{"formula": "fluorinated In₂O₃(111) surface of the bixbyite phase at a F coverage of 3.4 nm⁻²", "case": "reaction InI* + 2 F* → In vacancy + InF2I(g) at a top In atom (originally bonded to 3 O and 3 F), 1.78 nm² surface cell", "xc": "r²SCAN+rVV10", "remark": "not checked against measurements", "E_des(etch product) [eV]": 6.22}
{"formula": "chlorinated (1̄11)-oriented slab of monoclinic HfO₂ with 9.2 × 10¹⁴ chlorine atoms per cm²", "case": "reaction Hf(C2H5)3* + Cl* → Hf vacancy + HfCl(C2H5)3(g) at a top Hf atom (originally bonded to 4 O and 3 Cl), 1.31 nm² surface cell", "xc": "RPBE//r²SCAN+rVV10", "remark": "not checked against measurements; includes the strain of a crowded layer; may include a rearrangement of the surface", "E_des(etch product) [eV]": -0.47}
{"formula": "fluorinated α-phase Al₂O₃(0001) with 15.3 F per square nanometre", "case": "reaction Al(OCH3)2* + F* → Al vacancy + AlF(OCH3)2(g) at a top Al atom (originally bonded to 3 O and 3 F), 1.37 nm² surface cell", "xc": "RPBE//r²SCAN+rVV10", "remark": "not checked against measurements; a state may be metastable", "E_des(etch product) [eV]": 2.31}
{"formula": "α-AlF3(01-12) with one added AlF3 unit", "case": "reaction Al(SCH3)* + 2 F* → AlF2(SCH3)(g) at the added Al atom (originally bonded to 5 F), 1.92 nm² cell", "xc": "ωB97M-V//r²SCAN+rVV10", "remark": "not checked against measurements", "E_des(etch product) [eV]": 3.45}
{"formula": "β-ZrF4(100)", "case": "reaction Zr(OCH3)* + 3 F* → Zr vacancy + ZrF3(OCH3)(g) at a top Zr atom (originally bonded to 6 F), 1.54 nm² cell", "xc": "RPBE//r²SCAN+rVV10", "remark": "not checked against measurements", "E_des(etch product) [eV]": 0.92}
{"formula": "GaF3(01-12) at its fivefold site", "case": "reaction Ga(Me2amd)2* + F* → Ga vacancy + GaF(Me2amd)2(g) (Me2amd = N,N'-dimethylacetamidinate) at a top Ga atom (originally bonded to 5 F), 2.01 nm² cell", "xc": "RPBE//r²SCAN+rVV10", "remark": "not checked against measurements; a state may be metastable", "E_des(etch product) [eV]": 0.66}
{"formula": "(100) HfF₄", "case": "reaction Hf(HCOO)3* + F* → Hf vacancy + HfF(HCOO)3(g) at a top Hf atom (originally bonded to 6 F), 1.52 nm² surface cell", "xc": "r²SCAN+rVV10", "remark": "not checked against measurements", "E_des(etch product) [eV]": 5.31}
{"formula": "(101̄4) NiCl₂", "case": "reaction Ni(NMe3)2* + 2 Cl* → Ni vacancy + NiCl2(NMe3)2(g) at a top Ni atom (originally bonded to 5 Cl), 1.44 nm² surface cell", "xc": "ωB97M-V//r²SCAN+rVV10", "remark": "not checked against measurements", "E_des(etch product) [eV]": 2.06}
{"formula": "(100) HfF₄", "case": "reaction Hf(PMe3)* + 4 F* → Hf vacancy + HfF4(PMe3)(g) at a top Hf atom (originally bonded to 6 F), 1.52 nm² surface cell", "xc": "RPBE//r²SCAN+rVV10", "remark": "not checked against measurements", "E_des(etch product) [eV]": 0.90}
{"formula": "m-ZrO₂(1̄11) fluorinated to 18.0 F per nm²", "case": "reaction Zr(Me2amd)2* + 2 F* → Zr vacancy + ZrF2(Me2amd)2(g) (Me2amd = N,N'-dimethylacetamidinate) at a top Zr atom (originally bonded to already come out onto the surface, 6.4 Å from its site, and has 6 F), after surface restructuring, in a cell of 1.33 nm²", "xc": "ωB97M-V//r²SCAN+rVV10", "remark": "not checked against measurements; includes a rearrangement of the surface; the surface has many rebuilt forms, and lower ones may exist; the surface is metastable, as it has a lower form", "E_des(etch product) [eV]": 3.85}
{"formula": "(101̄4) CoCl₂", "case": "reaction Co(C2H5)2* → Co vacancy + Co(C2H5)2(g) at a top Co atom (originally bonded to 5 Cl), 1.49 nm² surface cell", "xc": "rev-vdW-DF2//r²SCAN+rVV10", "remark": "not checked against measurements; another spin state is close in energy; its electronic state is in doubt", "E_des(etch product) [eV]": 2.40}
{"formula": "fluorinated β-Ga₂O₃(010) with 11.6 F/nm²", "case": "reaction Ga(dmae)2* + F* → Ga vacancy + GaF(dmae)2(g) (dmae = 2-dimethylaminoethoxide) at a top Ga atom (originally bonded to 3 F and 2 O), 1.37 nm² surface cell", "xc": "HSE06-D3(BJ)//r²SCAN+rVV10", "remark": "not checked against measurements; a state may be metastable; the surface is metastable, as it has a lower form", "E_des(etch product) [eV]": 5.36}